MgCN2 in R-3m, +1.5% equibiaxial strain in (0001) by SevenNet-0 (machine-learned potential) -> volume 11.5 Å³/atom
CsKAg2O4 in C2, under biaxial strain of -3% in the (001) plane, other dimensions fixed by r2SCAN+D3(BJ) -> lowest zone-center optical phonon frequency (negative if imaginary) 57.07 cm-1, relative permittivity ε_r (electronic contribution, averaged over directions) 3.935, n_∞ (orientational average) 1.984
NbMoSeTe3 in P3m1, +1.5% equibiaxial strain in (0001) by LDA -> theoretical band gap 0.00 eV
Ag2Al2Se3Te in C2 by SCAN (remark: doubtful: it includes the strain energy of another functional's geometry) -> formation energy per atom -0.62 eV atom⁻¹
Cd5Ag in P4/mmm by HSE06 -> mean density of states in a window of roughly ±0.2 eV centred on E_F 0.320 states/eV per atom
Al4NP3 in R3m by rev-vdW-DF2 -> directional harmonic mean hole mass ⟨1/m_h*⟩⁻¹ 0.373 m₀
Sr2Cu2MgO2S2 in I4/mmm by PBEsol -> volume 15.2 Å³/atom
Mg2ZnBN3 in P63/mmc by PBEsol -> formation energy per atom -0.76 eV atom⁻¹
CaHgF4 in P4/mmm by r2SCAN -> volume 14.0 Å³/atom
ordered Hf0.5Ti0.5W2 in F-43m by MS1 -> mean density of states in a window of roughly ±0.4 eV centred on E_F 0.464 states/eV per atom
Rb2PdCl2FBr in Amm2 by HSE06 -> formation energy per atom -1.70 eV atom⁻¹
CrB-type ZrSi, +3% equibiaxial strain in (010) by r2SCAN -> lowest zone-center optical phonon frequency (negative if imaginary) 136.4 cm-1
CaScTiPt2 in I-4m2 by PBEsol -> C33 153.3 GPa, C44 29.08 GPa, intraband plasma frequency ω_p (isotropic average) 2.835 eV, Drude ħω_p (ab-plane component) 2.920 eV, Drude plasma energy ħω_p along the c axis 2.656 eV, product of resistivity and electron mean free path, averaged over directions 16.49 10⁻¹⁶ Ω m²
Ca2HgZnSe4 in R3m by evGW0@r2SCAN -> theoretical band gap 1.58 eV
Ti4S5 in I4/m by LDA -> formation energy per atom -1.66 eV atom⁻¹
SrCaIr2Si2 in P4mm by HSE06 -> C33 29.97 GPa, C44 36.87 GPa, Poisson's ratio (Hill) 0.154, longitudinal wave speed c_L in a polycrystal 3.968 km s⁻¹, polycrystalline shear wave velocity 2.537 km s⁻¹, Debye temperature derived from elastic moduli 295.9 K
SrZnC2O6 in R-3 by BLYP -> lowest zone-center optical phonon frequency (negative if imaginary) 83.20 cm-1
Ca2ScIO6 in R3 by r2SCAN -> lowest zone-center optical phonon frequency (negative if imaginary) 94.31 cm-1
Ir2ZnAl in P4/mmm by HISS+SOC -> theoretical band gap 0.00 eV
SrCaSn2O6 in Imm2 by PBEsol -> conduction-band effective mass 0.36 m₀
hexagonal La2O3, under uniaxial strain of -3% in the [11-20] direction by PBEsol -> energy relative to the unstrained structure 4.359 meV/atom, uniaxial normal stress (compression negative) -2.892 GPa
rocksalt CrC by PBEsol -> theoretical band gap 0.00 eV
Bi2SO6 in Ccce by r2SCAN (remark: doubtful) -> conduction-band effective mass 0.62 m₀
BaPd2Ag4 in I4/mmm by r2SCAN -> mean density of states in a window of roughly ±0.2 eV centred on E_F 0.300 states/eV per atom